First-principles data

Calculations on alpha-BaZn2As2 (space group Pnma) with derived from HSE06, and from the study of doping limits (r2SCAN, against HSE06's band edges) yield an energy difference between the n-type and p-type doping limits of 1.66 eV.
Calculations on KDyZnSe3 (space group Cmcm, No. 63) with derived from HSE06, and from the study of doping limits (r2SCAN+rVV10, against HSE06's band edges) yield an energy difference between the n-type and p-type doping limits of 2.38 eV.
Calculations on LiScS2 (space group R-3m, No. 166) with derived from HSE06, and from the study of doping limits (r2SCAN, against HSE06's band edges) yield an energy difference between the n-type and p-type doping limits of 2.28 eV.
With derived from HSE06, and from the study of doping limits (r2SCAN, against HSE06's band edges), we obtain for terbium vanadate (space group I4_1/amd, No. 141) an energy difference between the n-type and p-type doping limits of 4.58 eV.
With derived from HSE06, and from the study of doping limits (r2SCAN, against HSE06's band edges), we obtain for orthorhombic silver gallium sulfide an energy difference between the n-type and p-type doping limits of 1.80 eV.
Calculations on palladium diphosphide (space group C2/c, No. 15) with derived from HSE06, and from the study of doping limits (r2SCAN, against HSE06's band edges) yield an energy difference between the n-type and p-type doping limits of 3.20 eV.
Calculations on HgCd4S5 (space group R3m, No. 160) with derived from HSE06, and from the study of doping limits (r2SCAN+rVV10, against HSE06's band edges) yield an energy difference between the n-type and p-type doping limits of 1.79 eV.
With derived from HSE06, and from the study of doping limits (r2SCAN+rVV10, against HSE06's band edges), we obtain for In2SnTe (space group I-42d, No. 122) an energy difference between the n-type and p-type doping limits of 0.65 eV.
With derived from HSE06, and from the study of doping limits (r2SCAN, against HSE06's band edges), we obtain for ZnBeSi2N4 (space group I-4, No. 82) an energy difference between the n-type and p-type doping limits of 2.21 eV.
Calculations on GeAs4Se8 (space group F-43m, No. 216) with derived from HSE06, and from the study of doping limits (r2SCAN+rVV10, against HSE06's band edges) yield an energy difference between the n-type and p-type doping limits of 0.77 eV.
Calculations on Na4SeS (space group P4/mmm) with derived from HSE06, and from the study of doping limits (r2SCAN+rVV10, against HSE06's band edges) yield an energy difference between the n-type and p-type doping limits of 3.37 eV.
With derived from HSE06, and from the study of doping limits (r2SCAN, against HSE06's band edges), we obtain for AgCd2AlTe4 (space group I-42m, No. 121) an energy difference between the n-type and p-type doping limits of 0.95 eV.
Calculations on Tl2SrTe2 (space group R-3m, No. 166) with derived from HSE06, and from the study of doping limits (r2SCAN+rVV10, against HSE06's band edges) yield an energy difference between the n-type and p-type doping limits of 1.34 eV.
Calculations on wurtzite indium antimonide with derived from HSE06, and from the study of doping limits (r2SCAN+rVV10, against HSE06's band edges) yield an energy difference between the n-type and p-type doping limits of 1.84 eV.
Calculations on SrAl2Te4 (space group I422, No. 97) with derived from HSE06, and from the study of doping limits (r2SCAN+rVV10, against HSE06's band edges) yield an energy difference between the n-type and p-type doping limits of 1.65 eV.
Calculations on OsSi2 (space group Cmce) with derived from HSE06, and from the study of doping limits (r2SCAN, against HSE06's band edges) yield an energy difference between the n-type and p-type doping limits of 1.98 eV.
Calculations on Cu2GeTeSe2 (space group Imm2, No. 44) with derived from HSE06, and from the study of doping limits (r2SCAN+rVV10, against HSE06's band edges) yield an energy difference between the n-type and p-type doping limits of 0.95 eV.
Calculations on CuMg2AlSe4 (space group I-42m) with derived from HSE06, and from the study of doping limits (r2SCAN, against HSE06's band edges) yield an energy difference between the n-type and p-type doping limits of 1.05 eV.
With derived from HSE06, and from the study of doping limits (r2SCAN+rVV10, against HSE06's band edges), we obtain for luzonite-type In3GaAs4 (space group P-43m, No. 215) an energy difference between the n-type and p-type doping limits of 2.13 eV.
With derived from HSE06, and from the study of doping limits (r2SCAN+rVV10, against HSE06's band edges), we obtain for MgGa2Te4 (space group I-4, No. 82) an energy difference between the n-type and p-type doping limits of 0.81 eV.
Calculations on ZnInAlS4 (space group P2_1/m, No. 11) with derived from HSE06, and from the study of doping limits (r2SCAN+rVV10, against HSE06's band edges) yield an energy difference between the n-type and p-type doping limits of 1.20 eV.
Calculations on Mg2CdTe3 (space group Cc, No. 9) with derived from HSE06, and from the study of doping limits (r2SCAN+rVV10, against HSE06's band edges) yield an energy difference between the n-type and p-type doping limits of 2.30 eV.
Calculations on Cu2CdSiSe2S2 (space group C2, No. 5) with derived from HSE06, and from the study of doping limits (r2SCAN+rVV10, against HSE06's band edges) yield an energy difference between the n-type and p-type doping limits of 0.83 eV.
With derived from HSE06, and from the study of doping limits (r2SCAN+rVV10, against HSE06's band edges), we obtain for Ga2TeS2 (space group I4_1md, No. 109) an energy difference between the n-type and p-type doping limits of 2.52 eV.
With derived from HSE06, and from the study of doping limits (r2SCAN, against HSE06's band edges), we obtain for sodium indate (space group R-3m, No. 166) an energy difference between the n-type and p-type doping limits of 3.49 eV.
Calculations on AgCd2GaO4 (space group I-42m) with derived from HSE06, and from the study of doping limits (r2SCAN, against HSE06's band edges) yield an energy difference between the n-type and p-type doping limits of 0.54 eV.
Calculations on Sc3InS6 (space group R3, No. 146) with derived from HSE06, and from the study of doping limits (r2SCAN, against HSE06's band edges) yield an energy difference between the n-type and p-type doping limits of 1.61 eV.
Calculations on Ba2YGaTe5 (space group Cmc21) with derived from HSE06, and from the study of doping limits (r2SCAN+rVV10, against HSE06's band edges) yield an energy difference between the n-type and p-type doping limits of 1.49 eV.
Calculations on Ga3AlN4 (space group Pm) with derived from HSE06, and from the study of doping limits (r2SCAN, against HSE06's band edges) yield an energy difference between the n-type and p-type doping limits of 4.30 eV.
With derived from HSE06, and from the study of doping limits (r2SCAN, against HSE06's band edges), we obtain for KBaVO4 (space group Pnma, No. 62) an energy difference between the n-type and p-type doping limits of 3.71 eV.
Calculations on sphalerite-type cadmium selenide with derived from HSE06, and from the study of doping limits (r2SCAN+rVV10, against HSE06's band edges) yield an energy difference between the n-type and p-type doping limits of 2.59 eV.
Calculations on Cd5Se4S (space group P3m1) with derived from HSE06, and from the study of doping limits (r2SCAN, against HSE06's band edges) yield an energy difference between the n-type and p-type doping limits of 2.67 eV.